Computed values

Formula & Space group & Theory & C_abs/V of a small sphere in water (400–700 nm) [μm²/μm³] & C_abs/V of a small sphere in water (700–1350 nm) [μm²/μm³] \\
\hline
ordered Mg7Sn0.5Si0.5 & P-6m2, #187 & DFT (r2SCAN) & 6.2 & 1.7 \\
Sn2SbSe & P4mm, #99 & r2SCAN+rVV10 & 12 & 2.9 \\